DFT results

NiTe (R3m), (11-20) surface, 10.3 Å film by HSE06 hybrid DFT (remark: doubtful: it includes the strain energy of another functional's geometry) => γ_surf 0.35 J/m^2
Co3PtCu3 (R3m, no. 160) by MACE-MPA-0 (machine-learned potential) (remark: without LO-TO splitting) => ω_max(Γ) 239 cm-1
FeCoAl2 (I41/amd), Ni substituting for Fe, 12.5% Ni by r2SCAN meta-GGA (remark: doubtful: the cells may be in different spin or electronic states, so their differences needn't come from the stated change) => electronic density of states near the Fermi level (within about 0.4 eV) 0.532 states/eV per atom, spin polarisation in the vicinity of the Fermi level -16.74 %, net spin magnetisation per cell 1.333 Bohr magnetons, max. atomic spin moment ms 1.363 Bohr magnetons
TaN (1 1 0) surface (I41md, no. 109), 9.2 Å film by GGA-PBEsol => computed lowest direct bandgap 0.447 eV
SiSn (Pnnm, no. 58) by HSE06 hybrid DFT => computed bandgap energy 0.97 eV
SrCaAg2 (P4/mmm), (110) surface, 10.6 Å film by HLE17 => work function φ 2.81 eV
MgSc3Ni2 (P4/mmm, no. 123), Ca at the Mg position (Ca(Mg)), 25% Ca by WC => electronic density of states near the Fermi level (within about 0.4 eV) 0.852 states/eV per atom
RbK2OsO4 (1 0 0) surface (I-4m2, no. 119), 12.7 Å film by r2SCAN meta-GGA => net magnetization 0.12 μB/atom
CoSn4 (0 1 0) surface (Ccce, no. 68), 11.5 Å film by vdW-DF3-opt1 (remark: doubtful: it includes the strain energy of another functional's geometry) => γ_surf 0.66 J/m^2
V4Pd5 (I4/mmm), (001) surface, 7.4 Å film by r2SCAN+SOC => computed bandgap energy 0.00 eV
LiFeAl2O6 (C2/m), (010) surface, 12.6 Å film by HSE06 hybrid DFT (remark: not the ground state) => computed bandgap energy 2.71 eV
YCuSe2 (P2/m, no. 10) by r2SCAN meta-GGA => average nearest-neighbor distance around Cu (CN = 4) 2.459 Å